DFT results

Q: What does LAK with a full core hole on r2SCAN geometries give for an O atom (neighbours In at 2.08 Å (which has 3 O), In at 2.12 Å (5 O), In at 2.26 Å (5 O), In at 2.52 Å (6 O); 2.87 Å from the defect) at an O vacancy (charge 0; the missing O was bonded to 4 In; nearest metals In at 1.4 Å, In at 2.1 Å, In at 2.2 Å, In at 2.5 Å and In at 3.8 Å) in amorphous In-Ga-Zn oxide (In:Ga:Zn = 10:1:1) (1 eV broadening, energy scale calibrated to ZnO's measured peak) (remark: such values missed their lab check; a learned potential made the glass; it may ionize in a larger cell)?
A: The rising-edge energy at 0.25 Mb in the O K-edge absorption spectrum is 531.24 eV, the intensity-weighted mean energy of the O K-edge absorption (528–548 eV) is 537.96 eV, the O K-edge NEXAFS peak position (1st of 3) is 532.8 eV, the O K-edge NEXAFS peak energy (2nd peak out of 3) is 535.8 eV and the O K-edge absorption peak energy (3rd of 3 peaks) is 538.8 eV.